Within hybrid DFT (HSE06), the (101) face of AlCu₂InTe₄ in I-4 (Cu-terminated, with Te beneath, from the bulk band edges) is found to have an ionization energy of 5.3 eV.
The (110) face of groatite (CaH₂Mn₂NaO₁₂P₃) (O-terminated, with NaMnO beneath, from the bulk band edges) was studied in r²SCAN+U, where its ionization energy equals 5.2 eV.
The (110) face of AsBa₃N in C2/m (BaAs-terminated, with 2 Ba beneath, from the bulk band edges) was studied in r²SCAN+rVV10, where its ionization energy equals 2.9 eV.
Within hybrid DFT (HSE06), the (010) surface of NaSc(HPO4)2 in Cc (ending in HO over 2 O, O, H, half a plane of P, PO, O and HO, from the bulk band edges) is found to have an ionization energy of 8.7 eV.
Within DFT (r2SCAN), the (100) face of MgNb₂O₆ in Pbcn (terminated by half a layer of Mg, with O beneath, from the bulk band edges) is found to have an ionization energy of 5.5 eV.
The (11-1) face of AgInSTe in Cc (Te-terminated, with In, Te and In beneath, from the bulk band edges) was studied in hybrid DFT (HSE06), where its ionization energy equals 5.6 eV.
The (131) surface of Ba5CaTe6 in C2/m (ending in Te over Ba5CaTe4, from the bulk band edges) was studied in r²SCAN+rVV10, where its ionization energy equals 4.6 eV.
The (110) face of Co₄CuGaS₈ in F-43m (terminated by 2 S, with 2 Co beneath, from the bulk band edges) was studied in hybrid DFT (HSE06), where its ionization energy equals 6.5 eV.